Simulation summary

With HSE06, we obtain for interstitial H in amorphous InGaZnO4 (cooled at 270 K/ps) (remark: a learned potential made the glass; not checked against measurements; leaves out levels buried in the valence band; some of its traps are shallow in r2SCAN, and may ionise in a larger cell) a standard deviation over sites of the filled Kohn-Sham defect level (charge -1, as a hydroxyl beside two trapped electrons) of 0.44 eV.